Calculated properties

nickel monoaluminide (NiAl) (Pm3̄m, no. 221), Pt substituting for Al at the (110) antiphase boundary, displacement vector 1/2[11̄1], after lateral displacement from the ideal structure | PBEsol on r2SCAN geometries (remark: not checked against measurements; the reference site may not be converged) | segregation energy (on the site nearest the fault plane, negative if bound) -0.282 eV
pentatitanium trisilicide (Ti₅Si₃) (P6₃/mcm, no. 193), interstitial O atom, energetically preferred site, O with 6 neighboring Ti | r²SCAN (remark: rough, from a coarse k-mesh) | relaxation volume -2.1 Å³
a-InGaZnO₄ (cooling rate 270 K/ps), O atom (bonded to 2 In and 1 Ga; to 3 In without the defect; 3.06 Å from the defect) at an O vacancy holding one H (charge -1; as H on metal; the missing O was bonded to 2 In, 1 Ga and 1 Zn; nearest metals Ga at 1.8 Å, Zn at 1.9 Å, In at 2.3 Å, In at 3.5 Å and In at 3.6 Å) | r²SCAN (remark: such values missed their lab check; a learned potential made the glass; metals trap two of the electrons, and in HSE06 such forms are almost never as stable as charge +1; includes a lasting rearrangement of the glass) | quadrupole coupling C_Q of ¹⁷O 3.64 MHz | field-gradient asymmetry η 0.14
hydroxylated monoclinic HfO2(-111), with 2.3 terminal OH and 2.3 bridging OH per nm², surface O atom (bonded to H and 2 Hf, and to Si of the adsorbate; 0.2 Å below the adsorbate-free surface's top heavy atom) beside intact adsorbed trisilylamine, coverage 0.76 per nm² | r2SCAN ΔSCF on r2SCAN+rVV10 geometries (remark: its lab check passed, but had no case like this) | core-level O 1s binding energy (from the vacuum level of the adsorbate-free surface, calibrated to one measured line) 537.34 eV | core-level O 1s binding-energy shift (relative to the substrate's own line) 2.13 eV | initial-state part of the O 1s shift (relative to the substrate's own line) 1.10 eV | final-state (screening) part of the O 1s shift (relative to the substrate's own line) 1.03 eV
bare (0001) face of ruthenium, reaction Ru(PhEt)(Et-chd) → Ru(PhEt)* + Et-chd* (Ru(PhEt)(Et-chd) = (1-ethyl-1,4-cyclohexadiene)(ethylbenzene)ruthenium) at a full inhibitor layer of bis(dimethylamino)dimethylsilane (bound by SiMe2(NMe2)2 → SiC6H17N2* + ½ H2; 1.9 per nm²), supercell area 1.57 nm², p_gas = 10 Pa | transition-state theory on r2SCAN+rVV10 (remark: not checked against measurements; a higher saddle may lie on the way; from a constrained structure, not a true saddle; the inhibitors move aside, over an unknown barrier; with estimated vibrations) | log10 of the prefactor of the reaction from the adsorbed state in s⁻¹ (250 °C) 15.0 | log10 of the rate constant of the reaction from the adsorbed state in s⁻¹ (250 °C) -16.9
gas-phase reaction SiF3(OiPr) → SiF3 + OiPr | a collision-limit estimate on ωB97M(2)//PBE0-D3(BJ) (remark: not checked against measurements) | log10 of an upper bound on the high-pressure rate constant in s⁻¹ (200 °C) -39.6 | log10 of an upper bound on the high-pressure rate constant in s⁻¹ (300 °C) -29.3 | log10 of an upper bound on the high-pressure rate constant in s⁻¹ (400 °C) -22.1
non-crystalline Ga₂O₃, Ga atom (bonded to 4 O; 3.36 Å from the defect) at an O vacancy holding one H (charge +1; as H on metal; the missing O was bonded to 4 Ga; nearest metals Ga at 1.8 Å, Ga at 2.1 Å, Ga at 2.2 Å, Ga at 2.3 Å and Ga at 3.4 Å) | HSE06 on r2SCAN geometries (remark: such values missed their lab check; a learned potential made the glass) | quadrupole coupling C_Q of ⁷¹Ga 24.6 MHz
OH-terminated α-cristobalite SiO₂(101) (4.9 single silanols/nm²), etch step (*O)SiF3 + HF(g) → *OH + SiF4(g) (HF breaking the last Si-O back bond; once the site has reacted with 2 HF), A = 1.63 nm² per surface cell | ωB97M-V//r2SCAN+rVV10 (remark: r2SCAN+rVV10 missed its lab check on barriers) | activation barrier (from the adsorbed state) 1.33 eV | transition-state energy (relative to the separated reactants) 0.71 eV | reverse barrier (from the adsorbed products) 1.08 eV
the gas-phase ion-pair formation e⁻ + Ni(iPr-amd) → Ni⁻ + iPr-amd⁺ (rearranged) + e⁻, iPr-amd: N,N'-diisopropylacetamidinato | ωB97M-V//ωB97X-D3(BJ) (remark: not checked against measurements) | thermochemical threshold energy at 0 K 7.75 eV
polar orthorhombic (Pca21) HfO2 with Co on 9.38% of the cation sites and compensating vacancies on 4.69% of the O sites, stress-free, one quasi-random Hf29Co3O61 cell | HSE06 (remark: not checked against measurements) | mean optical permittivity 4.34
bare Cu(111), ordered monolayer of the carboxylic acid C11H5F17O2 (R-COOH → RCOO* + ½ H2, R = 1H,1H,2H,2H-perfluorodecyl), 2.6 molecules per nm², 1 per cell | rev-vdW-DF2 (remark: this kind of calculation missed its lab check) | monolayer thickness (from the uncoated surface's top atom to the molecules', not counting H) 12.9 Å
HfN (Fm-3m), Ru migration by the vacancy mechanism, on N's site, paired with a vacancy of N | r²SCAN (remark: not checked against measurements) | solute-vacancy binding energy (positive if they attract) 0.04 eV
Lu_Al at the 180° (101̄0) domain wall in wurtzite AlN, IDB*-type inversion domain wall (zigzag), defect in the 0 charge state, areal defect density 1/93 Å⁻² | r2SCAN on r2SCAN+rVV10 geometries (remark: not checked against measurements) | binding energy to the wall (positive if they attract) 0.025 eV | size of its energy difference between the two domains 0.000 eV
outward diffusion of C at the stepped Mo(321) surface, 1.8 C atoms/nm², from its most stable site up to 2.15 Å deep to that on the surface | rev-vdW-DF2 | overall barrier (without zero-point energy) 1.08 eV | zero-point correction to the barrier -0.05 eV | rate prefactor (300 °C) 1.1e+13 s⁻¹
amorphous Al₂O₃ with 7.2 OH/nm², reaction O-H* + Mo(PhEt)2 → O-Mo(PhEt)(PhEt·H)* (Mo(PhEt)2 = bis(ethylbenzene)molybdenum) at a full inhibitor layer of acetylacetone (enol) (bound by Hacac + OH* → C5H7O2* + H2O; 3.6 per nm²), supercell area 1.11 nm², p_gas = 10 Pa | transition-state theory on rev-vdW-DF2//r2SCAN+rVV10 (remark: not checked against measurements; a higher saddle may lie on the way; crowded by its periodic images; one patch of a glass that a learned potential made; the product can fall back, so it assumes a further step that takes 1 s; the slab has a lower form; with estimated vibrations) | log10 of the net rate per site in s⁻¹, ignoring competing reactions (150 °C) -51.0 | log10 of the net rate per site in s⁻¹, ignoring competing reactions (250 °C) -42.9 | log10 of the net rate per site in s⁻¹, ignoring competing reactions (350 °C) -38.6
6-cation-layer brookite TiO₂(001) slab in vacuum, H₂O adsorbed on both surfaces at 7 per 50 Å² each, indexed to lattice parameters 9.2, 5.4 and 5.1 Å | r2SCAN on r2SCAN+rVV10 geometries (remark: not checked against measurements; these methods wrongly put other TiO2 phases below rutile) | energy relative to the bulk rutile (P42/mnm) phase and free H2O at 0 K -257.9 meV per cation | energy of the crystal that it was cut from relative to the bulk rutile (P42/mnm) phase -28.7 meV per cation